Calculated properties

OH-terminated α-cristobalite SiO₂(101) with 4.9 OH nm⁻² as single silanols, reaction Ga-O-H* + SiMe3(NMe2) → Ga-O-SiMe3* + HNMe2 (next cycle's ligand exchange; following O-H* + GaMe3 → O-GaMe2* + CH4 and then O-GaMe2* + H2O → O-GaMe(OH)* + CH4 and then O-GaMe(OH)* + H2O → O-Ga(OH)2* + CH4; the grafted Ga is bonded to one O and one OH of the surface), 1.63 nm² cell by transition-state theory on r2SCAN+rVV10 (remark: this method missed its lab check on barriers; a higher saddle may lie on the way; the barrier may be largely the molecule's release from another site; the starting surface has a lower form) → log_10 k(100 °C) for barrier crossing by the adsorbed reactant (k in s⁻¹) -5.0, log_10 k(200 °C) for barrier crossing by the adsorbed reactant (k in s⁻¹) -1.5, log_10 k(300 °C) for barrier crossing by the adsorbed reactant (k in s⁻¹) 0.8, log_10 k(400 °C) for barrier crossing by the adsorbed reactant (k in s⁻¹) 2.4
Si₀.₅Ge₀.₅(100)-(2×1):H (one H per dimer atom), etch step (*Ge)(*Si)Ge(OH)2 + H2O(g) + H2O(g) → (*Ge)Ge(OH)3 + *SiH + H2O(g) (H2O breaking the Ge-Si back bond, with a second H2O as the proton's relay; once the site has reacted with 1 H2O), at the Ge that starts bonded to O at 1.79, O at 1.80, Si at 2.40 and Ge at 2.44 Å, whose 2.40 Å bond breaks, 1.22 nm² cell by transition-state theory on HSE06-D3(BJ)//r2SCAN+rVV10 with a ωB97M-V cluster correction (remark: r2SCAN+rVV10 missed its lab check on barriers; a lower path may exist; one random arrangement of the alloy) → log10 of the forward rate constant (s⁻¹) at 25 °C, starting from the adsorbed reactant -27.1, log10 of the forward rate constant (s⁻¹) at 250 °C, starting from the adsorbed reactant -10.6, log10 of the forward rate constant (s⁻¹) at 600 °C, starting from the adsorbed reactant -1.9
β-Si₃N₄(0001) with NH₂ at 6.0 × 10¹⁴ cm⁻² and NH at 6.0 × 10¹⁴ cm⁻², reaction N-H* + SiMe(OMe)3 → N-SiMe(OMe)2* + MeOH (first ligand exchange), 1.50 nm² cell by transition-state theory on HSE06-D3(BJ)//r2SCAN+rVV10 (remark: r2SCAN+rVV10 missed its lab check on barriers; a higher saddle may lie on the way) → log_10 k(100 °C) for barrier crossing by the adsorbed reactant (k in s⁻¹) -2.6, log_10 k(200 °C) for barrier crossing by the adsorbed reactant (k in s⁻¹) 0.4, log_10 k(300 °C) for barrier crossing by the adsorbed reactant (k in s⁻¹) 2.3, log_10 k(400 °C) for barrier crossing by the adsorbed reactant (k in s⁻¹) 3.7
OH-covered bixbyite In₂O₃(111), bridging OH site density 3.4 per nm², reaction O-H* + InMe2(dmp) → O-InMe(dmp)* + CH4 (first ligand exchange; dmp = 3-dimethylaminopropyl), 1.78 nm² cell by transition-state theory on rev-vdW-DF2//r2SCAN+rVV10 (remark: r2SCAN+rVV10 missed its lab check on barriers; a higher saddle may lie on the way) → base-10 logarithm of the rate constant (s⁻¹) at 100 °C, with the adsorbed state as the initial state 5.5, base-10 logarithm of the rate constant (s⁻¹) at 200 °C, with the adsorbed state as the initial state 7.0, base-10 logarithm of the rate constant (s⁻¹) at 300 °C, with the adsorbed state as the initial state 8.0, base-10 logarithm of the rate constant (s⁻¹) at 400 °C, with the adsorbed state as the initial state 8.7
Si(110) with every top Si atom bearing a single H, etch step (*Si)(*SiH)2SiI + I(g) → (*SiH)2SiI2 + *Si• (I• breaking the Si-Si back bond), 1.25 nm² cell by transition-state theory on rev-vdW-DF2//r2SCAN+rVV10 (remark: r2SCAN+rVV10 missed its lab check on barriers; semilocal DFT tends to lower or remove radicals' barriers) → base-10 logarithm of the forward rate constant in s⁻¹ at 25 °C, with the adsorbed state as the initial state 2.2, base-10 logarithm of the forward rate constant in s⁻¹ at 250 °C, with the adsorbed state as the initial state 6.8, base-10 logarithm of the forward rate constant in s⁻¹ at 600 °C, with the adsorbed state as the initial state 9.3
Ge(111), with one H on each top Ge atom, etch step (*Ge)SiH2F + HF(g) + H2O(g) → *GeH + H2O(g) + SiH2F2(g) (HF breaking the last Si-Ge back bond, with H2O as the proton's relay), 1.25 nm² cell by transition-state theory on rev-vdW-DF2//r2SCAN+rVV10 (remark: r2SCAN+rVV10 missed its lab check on barriers) → log10 of the forward rate constant (s⁻¹) at 25 °C, starting from the adsorbed reactant 0.0, log10 of the forward rate constant (s⁻¹) at 250 °C, starting from the adsorbed reactant 4.2, log10 of the forward rate constant (s⁻¹) at 600 °C, starting from the adsorbed reactant 6.4
clean (110) surface of GaP, reaction As (adatom) + P (top layer) → As (top layer) + P (adatom) (an adatom's exchange into the top layer), 1.25 nm² cell by transition-state theory on rev-vdW-DF2//r2SCAN+rVV10 (remark: not checked against measurements) → log10 of k in 1/s for the activated step at a temperature of 400 °C 6.2, log10 of k in 1/s for the activated step at a temperature of 550 °C 7.4, log10 of k in 1/s for the activated step at a temperature of 700 °C 8.2
clean (110) surface of GaAs, reaction MeOH → OMe* + H* (dissociative adsorption), 1.35 nm² cell by transition-state theory on RPBE//r2SCAN+rVV10 (remark: r2SCAN+rVV10 missed its lab check on barriers) → base-10 logarithm of the rate constant (s⁻¹) at 300 °C, with the adsorbed state as the initial state 2.1, base-10 logarithm of the rate constant (s⁻¹) at 400 °C, with the adsorbed state as the initial state 3.7
hydroxylated m-ZrO₂(1̄11) surface with 4.5 nm⁻² of bridging OH, reaction O-H* + HfCp(NMe2)3 → O-Hf(C5H5)(NMe2)2* + HNMe2 (first ligand exchange), 1.33 nm² cell by transition-state theory on r2SCAN+rVV10 (remark: this method missed its lab check on barriers) → log_10 k(100 °C) for barrier crossing by the adsorbed reactant (k in s⁻¹) 9.3, log_10 k(200 °C) for barrier crossing by the adsorbed reactant (k in s⁻¹) 10.1, log_10 k(300 °C) for barrier crossing by the adsorbed reactant (k in s⁻¹) 10.6, log_10 k(400 °C) for barrier crossing by the adsorbed reactant (k in s⁻¹) 11.0